Calculated properties

Crystal  Theory  Remark  Result
AlH(CH3) adsorbed on Al/Ir-terminated IrAl(110)  rev-vdW-DF2  a bond is so stretched that an adsorbate may be little more than its pieces  minimum adsorbate–surface Al–Ir distance 2.40 Å; shortest Al_ads–Al_surf distance 2.94 Å; minimum adsorbate–surface H–Ir distance 1.64 Å; d(Al–C) in the adsorbate 1.95 Å; d(C–H) in the adsorbate 1.10 Å
AlHF adsorbed on Ir(111)  rev-vdW-DF2  a bond is so stretched that an adsorbate may be little more than its pieces  minimum adsorbate–surface Al–Ir distance 2.48 Å; minimum adsorbate–surface H–Ir distance 1.62 Å; d(Al–F) in the adsorbate 1.65 Å